Simulation summary

At the harmonic transition-state theory on r2SCAN+rVV10//rev-vdW-DF2 level, the reaction Si(CH3)3(OCH(CH2N(CH3)2)(CH3))* → Si(CH3)2(OCH(CH2N(CH3)2)(CH3))* + CH3* on Cu(111) (remark: the same calculation in rev-vdW-DF2 missed its lab check on barriers) shows a log10(kf/s⁻¹) at 200 °C of -5.5, a log10(kf/s⁻¹) at 300 °C of -2.6, a log10(kf/s⁻¹) at 400 °C of -0.6, a base-10 logarithm of the per-site reverse rate constant in s⁻¹ at 300 °C and unit coverages of -1.6 and a log10 of the reactive uptake coefficient per gas-surface collision at T = 300 °C of -10.8.